Computed values

amorphous Ga2O3, Ga atom (with a share of the trapped electrons; neighbours O at 1.81, 1.85, 1.87 and 1.94 Å; nearest metal Ga at 2.77 Å; 3.61 Å from the defect) at an O vacancy (charge 0; the missing O was bonded to 3 Ga; nearest metals Ga at 2.1 Å, Ga at 2.1 Å, Ga at 2.3 Å, Ga at 3.0 Å and Ga at 3.2 Å) by LAK on r²SCAN geometries (remark: such values missed their lab check; a learned potential made the glass) -> ⁷¹Ga quadrupolar coupling constant C_Q 21.4 MHz, η (EFG) 0.47
amorphous multicomponent oxide with In, Ga and Zn cations in a mole ratio of 1:3:6, Ga atom (bonded to 4 O; 3.72 Å from the defect) at an O vacancy holding one H (charge -1; as H on metal; the missing O was bonded to 1 Ga and 3 Zn; nearest metals Zn at 1.5 Å, Ga at 1.7 Å, Zn at 2.0 Å, Zn at 2.3 Å and Ga at 3.4 Å) by HSE06 on r²SCAN geometries (remark: such values missed their lab check; a learned potential made the glass; metals trap two of the electrons, and in HSE06 such forms are almost never as stable as charge +1) -> ⁷¹Ga quadrupolar coupling constant C_Q 20.8 MHz
amorphous In-Ga mixed oxide with a molar In-to-Ga ratio of 1:1, Ga atom (bonded to 5 O; 3.01 Å from the defect) at an O vacancy holding two H (charge 0; as two H on metals; the missing O was bonded to 2 In and 1 Ga; nearest metals Ga at 1.7 Å, In at 2.2 Å, In at 2.2 Å, In at 3.6 Å and Ga at 3.7 Å) by r²SCAN (remark: such values missed their lab check; a learned potential made the glass) -> ⁷¹Ga quadrupolar coupling constant C_Q 9.2 MHz, η (EFG) 0.51
amorphous multicomponent oxide with In, Ga and Zn cations in a mole ratio of 2:1:3, Ga atom (bonded to 4 O; 2.96 Å from the defect) at an O vacancy holding one H (charge -1; as H on metal; the missing O was bonded to 1 In and 3 Zn; nearest metals In at 1.6 Å, Zn at 2.0 Å, Zn at 2.0 Å, Zn at 2.2 Å and Zn at 3.1 Å) by HSE06 on r²SCAN geometries (remark: such values missed their lab check; a learned potential made the glass; it may ionize in a larger cell; metals trap two of the electrons, and in HSE06 such forms are almost never as stable as charge +1) -> ⁷¹Ga quadrupolar coupling constant C_Q -16.3 MHz